Compound, Case, Theory, Remark, "Trap energy ET − EV for the +1/0 transition, with respect to the a-Si₃N₄ valence band [eV]"
Si_i near the SiO₂/Si₃N₄ interface, "2.4 Å into amorphous Si₃N₄ from interface 1, bonded to 2 N + 1 O + 1 Si at charge +2 and to 2 N + 1 Si at charge -2", HISS, one site in one model; includes a wider rearrangement of the stack; the defect moves or rebonds away from this site; the same calculation in HSE06 missed its lab check, 2.07